Crystal, Case, Method, Remark, PDOS of cation plane 7 at the Fermi level [per eV per cation], PDOS of cation plane 8 at the Fermi level [per eV per cation]
a shorted capacitor of polar (Pca21) ZrO2 (001) between LaO-ended LaNiO3(001) electrodes, "8 cation planes thick, cubic perovskite LaNiO3 strained to fit the film, abrupt single-domain model, polarization counted from cubic fluorite, planes counted from the interface that the polarization points away from", r²SCAN+rVV10, not checked against measurements; the electrode is strained by up to 5.7%; an electrode reconstructed, 4.9e-05, 0.0014
wurtzite GaN(0001) capacitor with shorted RhAl(110) electrodes, "CsCl-structure RhAl strained onto a film of 8 cation planes, atomically abrupt contacts, single-domain state, plane numbering follows the polarization direction", r²SCAN+rVV10, not checked against measurements; the electrode is strained by up to 7.4%, 0.0091, 0.042
a shorted capacitor of polar (Pca21) Hf0.5Zr0.5O2 (001) between Mo(110) electrodes, "8 cation planes thick, ordered alloy, bcc Mo strained to fit the film, abrupt single-domain model, polarization counted from cubic fluorite, polarized from bottom to top, with one O vacancy between cation planes 4 and 5 from the bottom, on a site that is threefold in the bulk, one per 79 Å², neutral cell, planes counted from the interface that the polarization points away from", r²SCAN+rVV10, not checked against measurements, 0.0087, 0.16
wurtzite AlN(0001) capacitor with shorted IrAl(110) electrodes, "8 cation planes thick, CsCl-type IrAl strained to fit the film, abrupt single-domain model, polarized from bottom to top, with one N moved from the film's outermost layer into the electrode at the bottom interface, one per 83 Å², neutral cell, planes counted from the interface that the polarization points away from", r²SCAN+rVV10, not checked against measurements; the electrode is strained by up to 5.8%; an electrode reconstructed, 0.0038, 0.013